ScCuAu2 [Pmmn] by DFT (r2SCAN) (remark: metallic, and in good metals electrons carry most of the heat) => B/G 3.49, longitudinal speed of sound 3.79 km/s, transverse acoustic velocity 1.72 km/s, Debye velocity 1.94 km/s, Debye temperature (ΘD) 227 K, κ_min 0.62 W/m·K
Ag2InSSe2 [Cc] by r2SCAN+rVV10 (remark: metallic, and in good metals electrons carry most of the heat) => B/G 7.00, longitudinal speed of sound 3.50 km/s, transverse acoustic velocity 1.21 km/s, Debye velocity 1.38 km/s, Debye temperature (ΘD) 139 K, κ_min 0.38 W/m·K
Ga6O14Sr5 [P21/c] by DFT (r2SCAN) => B/G 2.59, longitudinal speed of sound 5.46 km/s, transverse acoustic velocity 2.76 km/s, Debye velocity 3.09 km/s, Debye temperature (ΘD) 377 K, κ_min 1.0 W/m·K
Al18Mg3W2 [Fd-3m] by DFT (r2SCAN) (remark: metallic, and in good metals electrons carry most of the heat) => B/G 1.49, longitudinal speed of sound 6.92 km/s, transverse acoustic velocity 4.12 km/s, Debye velocity 4.56 km/s, Debye temperature (ΘD) 530 K, κ_min 1.3 W/m·K
Ba8GaIn2 [C2/m] by DFT (r2SCAN) (remark: metallic, and in good metals electrons carry most of the heat) => B/G 1.57, longitudinal speed of sound 2.42 km/s, transverse acoustic velocity 1.42 km/s, Debye velocity 1.57 km/s, Debye temperature (ΘD) 131 K, κ_min 0.23 W/m·K
Co4CuGaS8 [F-43m] by DFT (r2SCAN) => B/G 1.82, longitudinal speed of sound 6.57 km/s, transverse acoustic velocity 3.70 km/s, Debye velocity 4.12 km/s, Debye temperature (ΘD) 492 K, κ_min 1.3 W/m·K
AuGe2Pd7 [I4/mmm] by DFT (r2SCAN) (remark: metallic, and in good metals electrons carry most of the heat) => B/G 3.41, longitudinal speed of sound 4.47 km/s, transverse acoustic velocity 2.05 km/s, Debye velocity 2.31 km/s, Debye temperature (ΘD) 273 K, κ_min 0.75 W/m·K
FeTe8Ti4 [C2/m] by r2SCAN+rVV10 (remark: metallic, and in good metals electrons carry most of the heat) => B/G 1.52, longitudinal speed of sound 3.66 km/s, transverse acoustic velocity 2.17 km/s, Debye velocity 2.40 km/s, Debye temperature (ΘD) 244 K, κ_min 0.52 W/m·K
Ba2CaH6O16P4 [P21/c] by DFT (r2SCAN) => B/G 2.19, longitudinal speed of sound 5.19 km/s, transverse acoustic velocity 2.77 km/s, Debye velocity 3.09 km/s, Debye temperature (ΘD) 405 K, κ_min 1.2 W/m·K
AlAuY [P-62m] by DFT (r2SCAN) (remark: metallic, and in good metals electrons carry most of the heat) => B/G 2.18, longitudinal speed of sound 4.43 km/s, transverse acoustic velocity 2.36 km/s, Debye velocity 2.64 km/s, Debye temperature (ΘD) 286 K, κ_min 0.67 W/m·K
YIn2GaS6 [C2/c] by r2SCAN+rVV10 => B/G 2.31, longitudinal speed of sound 4.00 km/s, transverse acoustic velocity 2.09 km/s, Debye velocity 2.34 km/s, Debye temperature (ΘD) 241 K, κ_min 0.54 W/m·K
Al4IrRh3 [Pmmm] by DFT (r2SCAN) (remark: metallic, and in good metals electrons carry most of the heat) => B/G 1.95, longitudinal speed of sound 6.29 km/s, transverse acoustic velocity 3.47 km/s, Debye velocity 3.87 km/s, Debye temperature (ΘD) 487 K, κ_min 1.3 W/m·K